Simulation summary

At the r²SCAN+rVV10 level, the band of the bend of NH bonded to two Si (the lower in wavenumber of 2 such; 3 modes per cell) at the reacting site before the step N-H* + HfBr4 → N-HfBr3* + HBr on β-Si<sub>3</sub>N<sub>4</sub>(0001) with NH<sub>2</sub> and NH coverages of 6.0 and 6.0 nm⁻² (1.5 nm² cell) (remark: not checked against measurements) shows an out-of-plane IR intensity per cell of 1.6 km/mol.

According to rev-vdW-DF2, the band of the bend of OH bonded to two Hf (mixed with the antisymmetric Hf-O stretch of OH bonded to two Hf; the 3rd highest in wavenumber of 4 such; one mode per cell) at the reacting site after the step O-H* + HfCl4 → O-HfCl3* + HCl on amorphous HfO<sub>2</sub> with a surface OH density of 6.7 nm⁻² (1.2 nm² cell) (remark: not checked against measurements; one small patch, and a learned potential made the glass; the product may have lower forms) has an out-of-plane IR intensity per cell of 7.7 km/mol.

According to PBEsol, the band of the C-C stretch of CH bonded to two C and Ru (the higher in wavenumber of 2 such; 2 modes per cell) at the reacting site before the step O-H* + O-Ru(C5H5)* → (O)2Ru* + CpH (earlier: RuCp2 binds at O-H and loses Cp as CpH) on amorphous SiO<sub>2</sub> with a surface OH density of 4.1 nm⁻² (1.5 nm² cell) (remark: not checked against measurements; one small patch, and a learned potential made the glass) has an out-of-plane IR intensity per cell of 0.6 km/mol.

At the r²SCAN+rVV10 level, the band of the Si-O stretch of OH bonded to Si (mixed with the bend of OH bonded to two Zn; one mode per cell) at the reacting site after the step O-SiH2(NEt2)* + H2O → O-SiH2(OH)* + HNEt2 (earlier: SiH2(NEt2)2 binds at O-H and loses NEt2 as HNEt2) on amorphous InGaZnO<sub>4</sub> with a surface OH density of 6.9 nm⁻² (1.2 nm² cell) (remark: not checked against measurements; one small patch, and a learned potential made the glass; the product may have lower forms) shows an out-of-plane IR intensity per cell of 5.7 km/mol.

According to PBEsol, the band of the antisymmetric deformation of CH3 bonded to Si (6 modes per cell) at the reacting site after the step Si-H* + SiMe3Cl → Si-SiMe3* + HCl on Si(100)-(2×1)-H phase with all dimers doubly occupied as H–Si–Si–H (1.2 nm² cell) (remark: not checked against measurements; the product may have lower forms) has an out-of-plane IR intensity per cell of 4.6 km/mol.

According to PBEsol, the band of the skeletal bend at N bonded to two C and Ge (mixed with the skeletal bend at Ge bonded to three Ge and N; one mode per cell) at the reacting site after the step Hf(NEtMe)4 → Hf(NEtMe)3* + NEtMe* on bare Ge(100), with buckled dimers (p(2×2)) (1.3 nm² cell) (remark: not checked against measurements; another conformer than in r2SCAN+rVV10; the product may have lower forms; rough, from few k-points) has an integrated IR absorption intensity per cell, summed over both in-plane polarisations of 36 km/mol.

According to rev-vdW-DF2, the band of the symmetric C-H stretch of CH2 bonded to C and Ru (one mode per cell) at the reacting site after the step Pt(MeCp)Me3 → C9H15Pt* + H* (Pt(MeCp)Me3 dissociates at a C-H bond of the ring's methyl) on adsorbate-free Ru(0001) (1.0 nm² cell) (remark: not checked against measurements; the product may have lower forms) has an out-of-plane IR intensity per cell of 0.8 km/mol.

At the r²SCAN+rVV10 level, the band of the antisymmetric deformation of CH3 bonded to Ga and Mo (the lower in wavenumber of 2 such; one mode per cell) at the reacting site after the step GaMe3 → GaMe2* + Me* on adsorbate-free Mo(110) (1.1 nm² cell) (remark: not checked against measurements; the product may have lower forms) shows an out-of-plane IR intensity per cell of 0.0 km/mol.